Task: estimate the r2SCAN+rVV10 result for a neutral vacant rubidium site (Va_{Rb}) in rubidium manganese fluoride Rb2MnF5 (space group P4/mmm) (32 atoms per supercell, pure elements as reference).
Answer: formation energy 4.7 eV

Q: What does HISS give for an oxygen-for-nitrogen substitution (O_{N}) (site 1 of 2) in Hf4SiN3 (space group P63/mmc) (site fraction 1/18) (remark: doubtful: the k-mesh, or the interpolation on it, may be too coarse)?
A: The density of states within about 0.4 eV of the Fermi level is 0.304 states/eV per atom.

Task: estimate the r2SCAN meta-GGA result for ReCr5 (space group P-1).
Answer: density of states within about 0.4 eV of the Fermi level 0.844 states/eV per atom, shear modulus (Hill average) 146.6 GPa, Young's modulus (Hill average) 377.4 GPa, Poisson's ratio (Hill average) 0.287, longitudinal speed of sound in a polycrystal 6.899 km/s and transverse speed of sound in a polycrystal 3.770 km/s

Q: What does DFT-LDA give for Ti2WAl9 intermetallic (space group Fmmm)?
A: The volume is 15 Å³/atom.

Q: What does DFT (PBEsol) give for Ca4H6BrCl (space group C2/m)?
A: The formation energy is -1.1 eV/atom.

Q: What does HSE06 hybrid DFT give for the strontium platinum gallium antimonide Sr2Pt4Ga3Sb (space group P-4m2)?
A: The density of states within about 0.4 eV of the Fermi level is 0.314 states/eV per atom.

Q: What does r2SCAN+SOC give for a neutral vacant zinc site (Va_{Zn}) (8-fold site) in Y3Pt2Zn9 intermetallic (space group C2/m) (supercell size: 28 atoms)?
A: The density of states within about 0.4 eV of the Fermi level is 0.463 states/eV per atom.

Task: estimate the TM result for FeSi-type OsSi (space group P213).
Answer: onset of strong absorption (10 per μm) 0.947 eV, reflectance at 589 nm 47.50 %, refractive index at 589 nm 4.583, extinction coefficient at 589 nm 1.935, refractive index at 193 nm 3.218 and extinction coefficient at 193 nm 2.406